Calculated properties

| Compound | Space group | System | Theory | Remark | Lattice thermal conductivity at room temperature with defect scattering from force-constant changes only (defect mass neglected) [W/m-K] |
|---|---|---|---|---|---|
| 4H-SiC | P63mc | interstitial P, 4H polytype, charge +3, no free-carrier scattering, 1e20 defects/cm³, averaged over directions | PBEsol (partly with r2SCAN force constants) + T-matrix and Boltzmann transport | the same calculation in r2SCAN missed its lab check on dopants that give free carriers; the defect's scattering is probably a little low; from a small supercell, whose images affect the defect strongly; the force constants are rough | 276 |